{"formula": "Mo2C (dimolybdenum carbide)", "sg": "Pbcn, no. 60", "case": "Nb in solid solution, Δμ_i ≤ 0 and vacancy E_f ≥ 0 as the only bounds on the rich limits, no limits from other compounds", "xc": "RPBE on r2SCAN geometries", "remark": "the same calculation in r2SCAN missed its lab check", "Mo-rich equilibrium activation enthalpy of diffusion via V_Mo, with its most stable site as the zero of energy [eV]": 5.01, "activation energy for Mo-vacancy-mediated diffusion at equilibrium under C-rich conditions, referenced to the most stable site [eV]": 4.74}
{"formula": "co-substituted layered hexagonal Al0.67Sc0.33N (no buckling allowed) with Zn at a cation fraction of 2.08% and O at an anion fraction of 2.08%", "case": "fully relaxed, single Al31Sc16ZnN47O SQS", "xc": "LDA", "remark": "not checked against measurements", "cell parameter a [angstrom]": 3.406, "cell length c [angstrom]": 4.242}
{"formula": "polar orthorhombic Hf0.5Zr0.5O2 (space group 29) with cation-site Zn at 3.12% and compensating O vacancies on 1.56% of the O sublattice", "case": "film constrained in plane to the (111) net of the polar phase, biaxially strained by 0%, own lowest-energy orientation, alloy modeled by one Zr16Hf15ZnO63 SQS", "xc": "LDA", "remark": "not checked against measurements", "shortest edge length of the pseudo-cubic unit cell [angstrom]": 5.000, "intermediate pseudocubic lattice parameter [angstrom]": 5.024, "longest edge of the pseudocubic cell [angstrom]": 5.195}
{"formula": "Mo (molybdenum)", "sg": "Im-3m, no. 229", "case": "Sb solute atom at the (110) surface, unreconstructed vicinal (5 4 -1) surface, steps along [1-11], terrace width 11.5 Å, one Sb per 8.1 Å of step length, relative to Sb substituting for a surface-layer Mo atom at the terrace center", "xc": "r2SCAN+rVV10 on rescaled PBEsol geometries", "remark": "not checked against measurements", "site energy E_site of an impurity substituting for a host Mo atom in the step-edge row [eV]": -0.55, "relative energy of the step-bound adatom configuration (additional Mo atom taken at the bulk energy per atom) [eV]": -0.40, "relative energy of the adatom-on-terrace configuration (additional Mo atom taken at the bulk energy per atom) [eV]": 0.22}
{"formula": "wurtzite aluminum nitride", "sg": "P63mc, no. 186", "case": "Hf dopant on an Al site complexed with an O dopant on a N site, charge +1, spin 1/2, about C1 symmetry, nucleus: O with 3 Al at 1.86 to 2.02 Å and 1 Hf at 2.13 Å, part of the defect, 2.13 Å from the atom with the most spin", "xc": "DD-PBE0 on HSE06 geometries", "isotropic part of the ¹⁷O hyperfine tensor [MHz]": -71.3, "A_dip(¹⁷O) (A∥ = A_iso + 2A_dip) [MHz]": -10.2, "nuclear quadrupole coupling constant of ¹⁷O [MHz]": -1.51, "integrated spin magnetization in the atom's Voronoi volume [electrons]": 0.093}
{"formula": "W substituting for Ga together with added H near the amorphous SiO2/amorphous InGaZnO4 interface (structural model 2)", "case": "within non-crystalline InGaZnO4, 1.8 Å from interface no. 1", "xc": "HSE06", "remark": "one site in one model; the passivant doesn't stay bonded at the defect", "net magnetic moment (spin only) in charge state +1 [μ_B]": 1, "largest atomic Hirshfeld spin population, on W, charge state +1 [μ_B]": 0.75}
{"formula": "amorphous indium gallium oxide with an atomic In:Ga ratio of 1:2", "case": "O atom (neighbours Ga at 1.82 Å (which has 3 O), Ga at 1.88 Å (4 O), Ga at 2.19 Å (5 O); 2.92 Å from the defect) at an O vacancy (charge +1; the missing O was bonded to 3 Ga; nearest metals Ga at 1.6 Å, Ga at 1.8 Å, Ga at 2.1 Å, In at 3.1 Å and Ga at 3.6 Å)", "xc": "LAK on r2SCAN geometries", "remark": "not checked against measurements; a learned potential made the glass; it may ionize in a larger cell; this form is never the stable one in HSE06", "one-third of the trace of the ¹⁷O hyperfine tensor [MHz]": -52.3, "¹⁷O hyperfine tensor eigenvalue closest to zero [MHz]": -41.9, "¹⁷O HFC tensor principal value of intermediate magnitude [MHz]": -42.5, "principal ¹⁷O hyperfine coupling constant of largest magnitude [MHz]": -72.5}
{"formula": "α-aluminium oxide", "case": "Ag interstitial, total magnetic moment 1 μB for q = 0 and 0 μB for q = -1, metastable configuration at q = 0", "xc": "DD-r2SCAN", "remark": "one charge is never the lowest (negative U)", "configuration coordinate displacement ΔQ for the 0/-1 transition [amu^½ Å]": 4.38, "maximum atomic displacement between charge states 0 and -1 [angstrom]": 0.60}
{"formula": "low quartz (silicon dioxide)", "case": "P dopant on a Si site complexed with a Si monovacancy, lowest-energy configuration for each charge state", "xc": "DD-r2SCAN", "remark": "depends on the cell's size; the supercell may bias an open shell's anisotropy; not checked against measurements", "P_min (q = +1, E_F at VBM), lowest principal value of the elastic dipole tensor P_ij (P > 0 for expansion) [eV]": -27.7, "P_2 (principal elastic dipole components ordered P_1 ≤ P_2 ≤ P_3, positive = expansive), q = +1, E_F = E_VBM [eV]": 0.9, "elastic dipole tensor, max. principal value (q = +1, E_F at VBM, > 0 for expansion) [eV]": 13.7}
{"formula": "Pd", "sg": "Fm-3m", "case": "F migration by the interstitial mechanism, under 1 bar of F2, as if the solution stayed dilute and no compound formed", "xc": "RPBE + harmonic transition-state theory on rescaled r2SCAN geometries and vibrations", "remark": "not checked against measurements; run without spin, though r2SCAN would give the crystal moments", "base-10 logarithm of the permeability in atoms per meter per second at 100 °C": -2.8, "base-10 logarithm of the permeability in atoms per meter per second at 400 °C": 6.8, "base-10 logarithm of the permeability in atoms per meter per second at 800 °C": 11.3}
{"formula": "amorphous HfO2 with 6.7 OH groups/nm²", "case": "Ta atom (in Cl4Ta; bonded to 4 Cl, and to 2 O of the surface) of the adsorbed product of the step O-H* + TaCl5 → O-TaCl4* + HCl, 0.84 nm⁻² coverage", "xc": "r2SCAN ΔSCF on r2SCAN+rVV10 geometries", "remark": "not checked against measurements; one small patch, and a learned potential made the glass; the product may have lower forms; less sure for a transition metal in a compound", "Ta 4f7/2 core-level shift with respect to Ta bound to 5 Cl atoms in gaseous TaCl5 [eV]": -2.65, "Ta 4f7/2 XPS shift due to initial-state effects, relative to Ta with 5 bonded Cl neighbors in TaCl5 vapor [eV]": -1.68, "final-state term of ΔBE(Ta 4f7/2) vs. gas-phase TaCl5 (reference Ta bonded to 5 Cl) [eV]": -0.97}
{"formula": "single Co atom adsorbed on Rh(111) at a biaxial strain of −3%", "xc": "transition-state theory on r2SCAN+rVV10 with PBEsol's prefactor", "remark": "not checked against measurements; the slab's magnetism may be an artefact; only a scale, as the barrier is under 3 kT", "jump rate per path along the easiest diffusion direction at 250 °C [s⁻¹]": 2.1e+11, "jump rate per path along the easiest diffusion direction at 400 °C [s⁻¹]": 3.7e+11}
{"formula": "outward O diffusion at the RhSi(011) surface (MnP structure, Si termination)", "case": "cell axes ordered b < a < c, 5.1 atoms/nm² of O (4 per cell), weakest-bound adatom, from the most stable site no deeper than 2.15 Å out to the most stable surface site, remaining adatoms on the surface", "xc": "BEEF-vdW + harmonic transition-state theory on rescaled rev-vdW-DF2 geometries and vibrations", "remark": "not checked against measurements; the saddle leads to a state with a displaced host atom", "decimal logarithm of the rate constant k in reciprocal seconds at 200 °C": 7.0, "decimal logarithm of the rate constant k in reciprocal seconds at 300 °C": 8.0, "decimal logarithm of the rate constant k in reciprocal seconds at 400 °C": 8.7}
{"formula": "amorphous indium gallium zinc oxide with an atomic ratio of In:Ga:Zn = 1:4:1", "case": "O atom (neighbours Ga at 1.85 Å (which has 4 O), In at 2.06 Å (4 O), Zn at 2.06 Å (4 O); 3.37 Å from the defect) at an O vacancy (charge +2; the missing O was bonded to 1 In, 1 Ga and 1 Zn; nearest metals Ga at 2.0 Å, Zn at 2.3 Å, In at 2.8 Å, Ga at 3.1 Å and Zn at 3.1 Å), smeared by 1 eV, energy axis anchored to the peak position measured for ZnO", "xc": "r2SCAN with half a core hole", "remark": "not checked against measurements; a learned potential made the glass; includes a lasting rearrangement of the glass", "O K-edge XAS peak cross-section (1st of 3 peaks) [Mb]": 1.06, "absolute height of the 2nd of 3 peaks in the oxygen K-edge absorption spectrum [Mb]": 0.96, "maximum cross-section of the 3rd of 3 peaks in the O K-edge absorption spectrum [Mb]": 0.60}
{"formula": "reaction Ru(hfac)2(CO)2* → Ru(hfac)2(CO)* + CO* on Ru(0001) precovered with 5.0 H per nm²", "case": "1.59 nm² cell, hfac: hexafluoroacetylacetonate", "xc": "harmonic transition-state theory on optB88-vdW//rev-vdW-DF2", "remark": "the same calculation in rev-vdW-DF2 missed its lab check on clean surfaces' barriers; the search may have missed a lower arrangement of the layer; any barrier to entering the layer is left out; may be too fast, as any rise to the separated fragments isn't counted", "log₁₀ of the reaction probability per gas-surface collision at 300 °C, without blocking by the layer": 0.0}
{"formula": "pristine (111) facet of Au", "case": "ordered monolayer of the thiol C11H22S (R-SH → RS* + ½ H2, R = undec-10-enyl), Γ = 3.92 molecules nm⁻², 2/cell", "xc": "optB88-vdW on rev-vdW-DF2 geometries", "remark": "not checked against measurements; without the metal adatoms that real thiolates bind; without the herringbone reconstruction", "ΔE_rxn per molecule (vs uncoated surface + gas, negative if favourable) [eV]": -1.67}
{"formula": "diamond-cubic germanium", "case": "substitutional C atom complexed with a substitutional N atom, at the measured lattice, charge -1, C3v symmetry, local vibrational mode: the 3rd highest of 3, shared by the defect's N and C", "xc": "r2SCAN", "remark": "a nearby empty level may soften the modes too much; the cell may be too small", "harmonic isotopic shift Δν relative to ¹²C on ¹³C labeling of the defect's C atom [cm^-1]": -4.5, "Δω_harm (¹⁴N → ¹⁵N at the defect N) [cm^-1]": -1.0}
{"formula": "monoclinic zirconium oxide", "sg": "P21/c, no. 14", "case": "vanadium dopant on a Zr site, charge -1, spin 1, about C1 symmetry, nucleus: O with 1 V at 2.02 Å and 2 Zr at 2.03 to 2.13 Å, 2.02 Å from the atom with the most spin", "xc": "HSE06", "isotropic part of the ¹⁷O hyperfine tensor [MHz]": 1.11, "A_dip(¹⁷O) (A∥ = A_iso + 2A_dip) [MHz]": -1.15, "nuclear quadrupole coupling constant of ¹⁷O [MHz]": -1.28, "η_Q": 0.87, "integrated spin magnetization in the atom's Voronoi volume [electrons]": 0.013, "N_p↑ − N_p↓ in the atom's PAW sphere [electrons]": -0.004}
{"formula": "single Zn atom on free-standing monolayer 1H-WSe2 with one Se of the top layer substituted by O", "xc": "r2SCAN+rVV10", "remark": "not checked against measurements", "E_b(top→bottom) through the sheet, referenced to the landing site [eV]": 4.09, "activation energy for passing through the sheet from below, starting from the landing site [eV]": 3.88}
{"formula": "β-Si3N4(0001) with 6.0 NH2 and 6.0 NH per nm²", "case": "reaction N-SiH(NMe2)2* + N → N-Si(NMe2)2* + NH (hydrogen abstraction by a radical; following N-H* + SiH(NMe2)3 → N-SiH(NMe2)2* + HNMe2; the grafted Si is bonded to one NH of the surface), 1.50 nm² cell", "xc": "rev-vdW-DF2//r2SCAN+rVV10", "remark": "not checked against measurements; no other adsorption site was searched", "adsorption energy prior to reaction (negative values indicate binding) [eV]": -0.16}
{"formula": "h-boron nitride", "sg": "P63/mmc, no. 194", "case": "B antisite on the N site complexed with a B antisite on the N site, at the measured lattice, charge -1, spin 1/2, about Cs symmetry, nucleus: B with 2 N at 1.47 to 1.51 Å and 1 B at 1.69 Å, 1.69 Å from the atom with the most spin, mean of 2 alike", "xc": "r2SCAN on HSE06 geometries", "boron-11 quadrupole coupling constant (QCC) [MHz]": 3.23, "integrated spin magnetization in the atom's Voronoi volume [electrons]": 0.122}
{"formula": "α-AlF3(01-12), six-coordinated site", "case": "ligand transfer F* + SnCl4 → Cl* + SnFCl3, which hands Cl to a top Al atom (originally bonded to 6 F), surface unit cell of 1.92 nm²", "xc": "RPBE//r2SCAN+rVV10", "remark": "not checked against measurements", "pre-reaction adsorption energy, negative for a bound state [eV]": 0.19, "overall reaction energy, separated reactants to separated products [eV]": 0.72, "reaction energy before product desorption, relative to the separated reactants [eV]": 0.05, "desorption energy of the gaseous reaction product [eV]": 0.66}
{"formula": "the reaction PtF6(g) + 3 chd(g) → Pt(s) + 3 C6H6(g) + 6 HF(g)", "case": "chd: 1,3-cyclohexadiene", "xc": "ωB97M-V with measured sublimation enthalpies", "remark": "this method missed its lab check", "reaction enthalpy ΔH at T = 298 K [eV]": -11.98}
{"formula": "TiSi (titanium monosilicide)", "sg": "Pnma, no. 62", "case": "H interstitial complexed with a Ti monovacancy", "xc": "RPBE + defect scattering theory", "remark": "not checked against measurements; only the initial slope, as a whole at.% may add far less", "direction-averaged residual resistivity per atomic percent in the dilute limit [μΩ cm per at.%]": 94.4}